First-principles data

Calculations on a 2-atom Al cluster on bare rutile TiO2(110) (unreacted with the surface) with HSE06+D3(BJ)//r2SCAN+rVV10 (remark: the same calculation in r2SCAN+rVV10 missed its lab check; an atom lies within the surface; the lowest form lies wholly beneath the top layer; the two forms lie at unlike depths, so it's no preference of shape; the program warned about an electronic state; depends on the slab's thickness) yield a relative energy of the upright or heaped isomer with respect to the flat-lying isomer of 4.64 eV.